We ran AM05 on BaAgSn (space group P-6m2, no. 187) and found that its Fermi-surface average of v_F is 5.363 10⁵ m/s.

We ran rSCAN on L12 Ni3Ge (space group Pm-3m) (-4.5% biaxial strain in the (111) plane) and found that its Fermi-surface average of v_F is 1.758 10⁵ m/s.

When MoGe (space group Pm-3m, no. 221) (in the MoSi lattice) is calculated with TM (remark: doubtful), the Fermi-surface average of v_F is 4.302 10⁵ m/s.

We ran LDA+U on La2AgMg (space group Amm2) and found that its Fermi-surface average of v_F is 3.345 10⁵ m/s.

We ran LDA+SOC on Ir3Co (space group Pm-3m, no. 221) (remark: doubtful) and found that its Fermi-surface average of v_F is 3.645 10⁵ m/s.

When HfTiRu2 (space group Fm-3m, no. 225) ((001) biaxial strain, ε_∥ = +2.4%, ε_⊥ = 0) is calculated with mBEEF (remark: doubtful), the Fermi-surface average of v_F is 5.002 10⁵ m/s.

We ran LAK on beta-ZrSi (+1% (010) biaxial strain) (remark: doubtful) and found that its Fermi-surface average of v_F is 4.698 10⁵ m/s.

We ran SOGGA on Sc2RuPt (space group P4/mmm) (remark: doubtful) and found that its Fermi-surface average of v_F is 5.059 10⁵ m/s.

When Mn2AlGe (space group I4mm, no. 107) is calculated with DFT (r2SCAN), the Fermi-surface average of v_F is 2.093 10⁵ m/s.

We ran OFR2 on LaRuZn (space group P-6m2, no. 187) (remark: doubtful) and found that its Fermi-surface average of v_F is 3.245 10⁵ m/s.

When MgScPtRh (space group F-43m, no. 216) is calculated with rSCAN, the Fermi-surface average of v_F is 4.177 10⁵ m/s.

When CaLuGaSi (space group Amm2, no. 38) is calculated with vdW-DF (remark: doubtful), the Fermi-surface average of v_F is 3.093 10⁵ m/s.

When L12 PtPd3 is calculated with MS-B86bl (remark: doubtful), the Fermi-surface average of v_F is 2.613 10⁵ m/s.

When MgTi2Zr (space group P4mm) is calculated with DFT (LDA) (remark: doubtful), the Fermi-surface average of v_F is 2.099 10⁵ m/s.

We ran hybrid DFT (HSE06) on WZn (space group P21/m, no. 11) (remark: doubtful) and found that its Fermi-surface average of v_F is 5.575 10⁵ m/s.

We ran DFT-PBEsol on NbPdGe (space group P-6m2, no. 187) (remark: doubtful) and found that its Fermi-surface average of v_F is 3.247 10⁵ m/s.

When RuCu3 (space group P-6m2, no. 187) is calculated with r²SCAN+SOC (remark: doubtful), the Fermi-surface average of v_F is 4.545 10⁵ m/s.

When WPd2In (space group P4/mmm, no. 123) is calculated with hybrid DFT (HSE06) (remark: doubtful), the Fermi-surface average of v_F is 5.736 10⁵ m/s.

When BaPtCuZn (space group R3m, no. 160) is calculated with hybrid DFT (HSE06) (remark: doubtful), the Fermi-surface average of v_F is 5.689 10⁵ m/s.

We ran r²SCAN+SOC on SrLa (space group P-3m1, no. 164) (remark: doubtful) and found that its Fermi-surface average of v_F is 1.986 10⁵ m/s.

We ran DFT-PBEsol on L12 Pt3Ag (uniaxial ε_[001] = +1.6%, ε_⊥ = 0) and found that its Fermi-surface average of v_F is 4.227 10⁵ m/s, its E(ε) − E(0) is 3.459 meV atom⁻¹ and its longitudinal stress in uniaxial tension (+) or compression (−) is 4.491 GPa.

When Cu2GaSi (space group P4/mmm, no. 123) is calculated with SCAN+rVV10 (remark: doubtful), the Fermi-surface average of v_F is 9.154 10⁵ m/s.

When LiCu3 (space group Pm-3m, no. 221) (shear strain of +2.4% between the [110] and [001] directions) is calculated with hybrid DFT (HSE06) (remark: doubtful), the Fermi-surface average of v_F is 9.312 10⁵ m/s.

We ran mBEEF on Ba2GaAl (space group R3m, no. 160) (+4.5% (0001) biaxial strain) (remark: doubtful) and found that its Fermi-surface average of v_F is 2.503 10⁵ m/s.

When SrHfAu2 (space group P4/mmm, no. 123) (in the SrHfPd2 lattice) is calculated with WC (remark: doubtful), the Fermi-surface average of v_F is 3.881 10⁵ m/s.

When MgCd (space group P4/mmm, no. 123) is calculated with TM (remark: doubtful), the Fermi-surface average of v_F is 12.01 10⁵ m/s.

When NbCu2 (space group I4/mmm, no. 139) is calculated with DFT-PBEsol (remark: doubtful), the Fermi-surface average of v_F is 5.145 10⁵ m/s.

We ran hybrid DFT (HSE06) on Ca3Zn (space group Pm-3m, no. 221) (remark: doubtful) and found that its Fermi-surface average of v_F is 3.809 10⁵ m/s.

When AgSn2 (space group R-3m, no. 166) is calculated with WC (remark: doubtful), the Fermi-surface average of v_F is 10.02 10⁵ m/s.

We ran HISS on SnAuAgIn (space group I-4m2) (remark: doubtful) and found that its Fermi-surface average of v_F is 12.13 10⁵ m/s.

We ran r²SCAN+SOC on AgAuIn2 (space group P4/mmm, no. 123) (under 10 GPa pressure) (remark: doubtful) and found that its Fermi-surface average of v_F is 10.29 10⁵ m/s.

We ran DFT (LDA) on MoAu (space group Cmme, no. 67) (in the NbAu lattice) and found that its Fermi-surface average of v_F is 4.701 10⁵ m/s.